Calculations on graphene-supported Mn_3 cluster (most stable isomer not lying flat on the surface) with r²SCAN+rVV10 yield a shortest intracluster Mn–Mn distance of 2.56 Å, a minimum distance to surface C atoms of 2.36 Å, a qB(cluster) of 1.04 e, a net Hirshfeld spin moment of the cluster of 3.8 μB and a cluster/support interaction energy with the isolated cluster kept at its adsorbed geometry (positive for attraction) of 1.65 eV.